Task: estimate the r2SCAN+rVV10 result for a surface Ta atom (bonded to 3 N, and to Cl and Hf of the adsorbate; 0.1 Å above the adsorbate-free surface's top heavy atom) beside reacted HfCl4 (split into Cl2Hf (on Ta) and 2 × Cl (on Ta)) on bare θ-TaN(0001), ending in Ta (coverage 1.12 per nm²) (remark: the surface is metastable, as it has a lower form; other products may be lower).
Answer: minimum bond distance r_min(Ta–N) 2.28 angstrom, largest bonded Ta–N distance 2.29 angstrom, interatomic distance of the Ta-Cl bond (substrate to adsorbate) 2.70 angstrom and interatomic distance of the Ta-Hf bond (substrate to adsorbate) 3.18 angstrom